When trigonal Ta2Nb2S7Se (P3m1) is calculated with r2SCAN+rVV10, the cell volume per atom is 20 Å^3/atom. We ran HISS on TlIrTe2 (P-3m1) (on the lattice of KIrTe2) (remark: without LO-TO splitting) and found that its maximum zone-center phonon frequency (no LO-TO splitting) is 189 cm^-1. When tetragonal CaNiAlSi2 (I-4m2) is calculated with DFT (PBEsol), the formation enthalpy is -0.6 eV atom⁻¹. When hexagonal YRuZn (P-6m2) is calculated with BEEF-vdW, the formation enthalpy is -0.3 eV atom⁻¹. We ran r2SCAN+D3(BJ) on monoclinic Sb4S2Te3Se (Pm) and found that its mean nearest-neighbour (NN) distance of tellurium for a coordination number of 3 is 2.962 Å and its mean nearest-neighbour (NN) distance of selenium for a coordination number of 3 is 2.788 Å. When rhombohedral KNaO6At2 (R3) is calculated with DFT (r2SCAN), the formation enthalpy is -1.0 eV atom⁻¹. We ran WC on rhombohedral CaYIrRh3 (R3m) and found that its calculated electronic band gap is 0.0 eV. When orthorhombic RbBa2TaO5 (Immm) is calculated with DFT (PBEsol), the lowest zone-center optical phonon frequency (negative if imaginary) is 51.34 cm^-1, the one-third of the trace of the high-frequency dielectric tensor is 4.214 and the directionally averaged long-wavelength refractive index is 2.053.